| compound | space group | case | method | remark | result |
|---|---|---|---|---|---|
| Ba2BiI (barium bismuth iodide) | R-3m | - | r²SCAN+D4+SOC | - | reciprocal of the direction-averaged inverse hole effective mass 0.455 mₑ |
| CsRb3Sr4Sb4 (cesium rubidium strontium antimonide) | I4mm | - | HSE06 | - | reciprocal of the direction-averaged inverse hole effective mass 0.914 mₑ; modulus of rigidity (Hill average) 6.99 GPa; polycrystalline Young's modulus (Hill) 18.33 GPa; formation energy referenced to the P4/nmm phases of RbSrSb and CsSrSb 1.162 meV/atom; ν_VRH 0.310; longitudinal wave velocity of the polycrystalline aggregate 2.646 km/s |
| Bi2Ti2O7 (bismuth titanium oxide) | C2/m | - | vdW-DF3-opt2 | - | reciprocal of the direction-averaged inverse hole effective mass 2.502 mₑ |
| Sr2SnI6 (strontium tin iodide) | C2/m | - | rVV10 | - | reciprocal of the direction-averaged inverse hole effective mass 0.934 mₑ; modulus of rigidity (Hill average) 6.43 GPa; polycrystalline Young's modulus (Hill) 16.90 GPa; ν_VRH 0.314 |
| In2S3 | Cm | - | TPSS | - | reciprocal of the direction-averaged inverse hole effective mass 0.918 mₑ |
| MgZrO3 | Pnma | - | optPBE-vdW | - | reciprocal of the direction-averaged inverse hole effective mass 0.897 mₑ |
| Cu3CaSiGe3O12 | R-3 | - | GAM | doubtful | reciprocal of the direction-averaged inverse hole effective mass 4.950 mₑ |
| Mg2Ga2S5 (magnesium gallium sulfide) | P-3m1 | - | r²SCAN+rVV10 | - | reciprocal of the direction-averaged inverse hole effective mass 0.828 mₑ |
| AlGa2Se3 (aluminum gallium selenide) | P-1 | - | LDA | - | reciprocal of the direction-averaged inverse hole effective mass 0.241 mₑ; formation energy referenced to the R-3m phases of GaSe and AlSe -9.723 meV/atom |
| CuSbSF2 | Cmcm | - | r2SCAN | - | reciprocal of the direction-averaged inverse hole effective mass 2.602 mₑ |
| SbGaS2Te | Cc | - | PBEsol | - | reciprocal of the direction-averaged inverse hole effective mass 0.364 mₑ; modulus of rigidity (Hill average) 10.35 GPa; polycrystalline Young's modulus (Hill) 25.63 GPa; ν_VRH 0.238; longitudinal wave velocity of the polycrystalline aggregate 2.546 km/s |
| Cu2MgSiSe3Te | Cm | - | LDA | - | reciprocal of the direction-averaged inverse hole effective mass 0.256 mₑ |
| K2Rb2OBr2 | I4/mmm | - | HSE06 | doubtful | reciprocal of the direction-averaged inverse hole effective mass 1.677 mₑ |
| Mo2S3Te | Pmc21 | - | rVV10 | - | reciprocal of the direction-averaged inverse hole effective mass 1.011 mₑ; modulus of rigidity (Hill average) 31.70 GPa; polycrystalline Young's modulus (Hill) 78.60 GPa; ν_VRH 0.240 |
| SrBaH2Br4 | Pm | - | vdW-DF2 | - | reciprocal of the direction-averaged inverse hole effective mass 2.838 mₑ |
| Li2MgZrS4 (lithium magnesium zirconium sulfide) | P2/m | - | TASK | - | reciprocal of the direction-averaged inverse hole effective mass 0.744 mₑ |
| PdSeO3 | C2/m | 2D form, 2-layer stack | r²SCAN+rVV10 | - | reciprocal of the direction-averaged inverse hole effective mass 1.212 mₑ |
| FrK2NbO4 | I-42m | - | r2SCAN | - | reciprocal of the direction-averaged inverse hole effective mass 2.889 mₑ |
| VSr3PO8 | R3m | - | LAK | - | reciprocal of the direction-averaged inverse hole effective mass 2.517 mₑ |
| Zr2N2O | I4/mmm | - | LDA | doubtful | reciprocal of the direction-averaged inverse hole effective mass 0.742 mₑ |
| MgBrAt | C2/m | 2D form, 1 layer thick | LDA (VWN) | doubtful | reciprocal of the direction-averaged inverse hole effective mass 0.400 mₑ |
| MgSn2Pb2Se5 | Cm | - | r2SCAN | - | reciprocal of the direction-averaged inverse hole effective mass 0.177 mₑ; formation energy referenced to the C2/m phases of MgPb4Se5 and MgSn4Se5 0.259 meV/atom |
| CsIBrF | I4/mmm | - | mTASK | doubtful | reciprocal of the direction-averaged inverse hole effective mass 2.081 mₑ |
| Ba3SrSn2O8 | Amm2 | - | r2SCAN | doubtful | reciprocal of the direction-averaged inverse hole effective mass 1.502 mₑ |